First-principles data

When SrPdAs (Cmcm) is calculated with GGA-PBEsol, the volume per atom is 23.1 Å^3/atom.
When a (100)-oriented surface of PtAl3 (Pnma) (film 10.2 angstroms in thickness) is calculated with HSE (remark: doubtful: it includes the strain energy of another functional's geometry), the surface energy σ is 1.65 J/m².